{"compound": "monoclinic ordered WGe0.5Sn1.5", "space_group": "Cm", "system": "under +2.25% shear between [010] and [001]", "method": "r²SCAN", "mean distance to the nearest neighbour [Å]": 2.771, "shortest distance from Ge to its first shell of neighbours [Å]": 2.704, "longest distance from Ge to its first shell of neighbours [Å]": 3.016}
{"compound": "orthorhombic Sn2CdPbS4", "space_group": "Imma", "system": "keeping the PbCdSn2Se4 lattice", "method": "r²SCAN", "mean distance to the nearest neighbour [Å]": 2.957, "mean distance from the S site to its 6 nearest neighbours [Å]": 2.993}
{"compound": "orthorhombic In3BP4", "space_group": "Imm2", "system": "+2.4% biaxial (001) strain at constant perpendicular cell length", "method": "r²SCAN", "mean distance to the nearest neighbour [Å]": 2.321, "shortest distance from P to its first shell of neighbours [Å]": 1.788, "longest distance from P to its first shell of neighbours [Å]": 2.633}
{"compound": "triclinic GaHgBr4", "space_group": "P-1", "system": "+4.5% biaxial (001) strain at constant perpendicular cell length", "method": "HSE06+D3", "mean distance to the nearest neighbour [Å]": 2.386, "shortest distance from Br to its first shell of neighbours [Å]": 2.310, "longest distance from Br to its first shell of neighbours [Å]": 2.614}
{"compound": "rhombohedral TmAgS2", "space_group": "R-3m", "system": "keeping the KTmS2 lattice", "method": "GGA-PBEsol", "mean distance to the nearest neighbour [Å]": 2.858, "mean distance from the Ag site to its 6 nearest neighbours [Å]": 3.046}
{"compound": "monoclinic Ru6AgCo", "space_group": "P2/m", "system": "keeping the CoAgCu6 lattice", "method": "r²SCAN", "mean distance to the nearest neighbour [Å]": 2.550, "mean distance from the Ru site to its 12 nearest neighbours [Å]": 2.588}
{"compound": "PbHg2Se2Te", "space_group": "Immm", "system": "on the lattice of PbCd2Se2Te", "method": "r²SCAN", "mean distance to the nearest neighbour [Å]": 2.890, "mean distance from the Hg site to its 6 nearest neighbours [Å]": 2.984}
{"compound": "orthorhombic Al4Pt5PdCe2", "space_group": "Cmmm", "system": "keeping the Ca2PdPt5Al4 lattice", "method": "GGA-PBEsol", "mean distance to the nearest neighbour [Å]": 2.639, "mean distance from the Ce site to its 20 nearest neighbours [Å]": 3.391}
{"compound": "orthorhombic SnSbSe", "space_group": "Pnna", "system": "keeping the SnAsSe lattice", "method": "r²SCAN+rVV10", "mean distance to the nearest neighbour [Å]": 2.601, "mean distance from the Sb site to its 3 nearest neighbours [Å]": 2.792}
{"compound": "monoclinic gallium(III) selenide", "system": "under +5.4% shear between [100] and [010]", "method": "r²SCAN", "mean distance to the nearest neighbour [Å]": 2.383, "shortest distance from Ga to its first shell of neighbours [Å]": 2.334, "longest distance from Ga to its first shell of neighbours [Å]": 2.480}
{"compound": "hexagonal gallium(II) sulfide", "system": "under +4.5% shear between [11-20] and [1-100]", "method": "HSE06+D3", "mean distance to the nearest neighbour [Å]": 2.313, "shortest distance from S to its first shell of neighbours [Å]": 2.313, "longest distance from S to its first shell of neighbours [Å]": 2.343}
{"compound": "tetragonal WZr2Si2", "space_group": "P4/mbm", "system": "+2.4% biaxial (001) strain at constant perpendicular cell length", "method": "r²SCAN", "mean distance to the nearest neighbour [Å]": 2.611, "shortest distance from Si to its first shell of neighbours [Å]": 2.481, "longest distance from Si to its first shell of neighbours [Å]": 2.830}